First-principles data

The reaction Hf(NMe2)4 → Hf(NMe2)3* + NMe2* (Hf(NMe2)4 = tetrakis(dimethylamido)hafnium) at a full inhibitor layer of ethanethiol (bound by EtSH → C2H5S* + ½ H2; 6.1 per nm²), less one molecule per cell, on clean (110) surface of tungsten (in-plane cell area 1.48 nm²) was studied in r²SCAN+rVV10 (remark: an unconfirmed saddle), where its Hf–N distance between the reacting atoms in the transition state equals 2.57 Å and its N–W distance between the reacting atoms in the transition state equals 2.55 Å.